DFT results

Task: estimate the LAK on r2SCAN geometries result for a Ga atom (neighbours O at 1.84, 1.86, 1.86 and 1.87 Å; nearest metal In at 3.01 Å; 2.39 Å from the defect) at interstitial H (charge +1; as a hydroxyl; nearest metals Ga at 2.4 Å, Ga at 2.5 Å, In at 2.7 Å, Ga at 2.8 Å and In at 3.5 Å) in low-density amorphous InGaZnO4 (5.53 g/cm³) (remark: such values missed their lab check; a learned potential made the glass).
Answer: C_Q(⁷¹Ga) -16.8 MHz and asymmetry parameter of the nuclear quadrupole interaction 0.70